First-principles data

orthorhombic Sr3GeO (Pnma, #62), (1 0 0) face, 3.5 Å slab by HISS+SOC -> electron affinity (EA) 2.2 eV
monoclinic Sn5GeSe6 (C2/m, #12) by r2SCAN -> a-axis lattice constant 7.307 Å, unit cell dimension b 12.63 Å, unit-cell edge length c 7.294 Å, density 5.963 g/cm^3, average nearest-neighbor distance ⟨dNN⟩ 2.915 Å, β (conventional cell) 109.4 degrees